First-principles data

Cl<sub>2</sub>Co, atomically thin sheet by LDA -> net spin moment 1.00 μ_B/atom